HISS gives O at an interstitial site in low-density amorphous InGaZnO<sub>4</sub>, ρ = 5.24 g cm⁻³ (Fermi level at the conduction band minimum, against ½O2) (remark: a learned potential made the glass; not checked against measurements, and a related check on crystals missed) a standard deviation over sites of the formation energy (charge 0) of 0.24 eV and a standard deviation over sites of the formation energy (charge -2) of 0.48 eV. transition-state theory on optB88-vdW//r2SCAN+rVV10 gives the reaction PhPO3H2 → C6H6O3P* + H* (by O-H scission, opening one of the surface's Si-O bonds; PhPO3H2 = phenylphosphonic acid) on amorphous SiO<sub>2</sub> surface with an OH density of 4.1 nm⁻² (1.45 nm² cell, gas at 10 Pa) (remark: r2SCAN+rVV10 missed its lab check on sticking probabilities; one patch of a glass that a learned potential made; the slab has a lower form; with estimated vibrations) a log10 of the rate constant of the reaction from the adsorbed state in s⁻¹ (250 °C) of -0.8.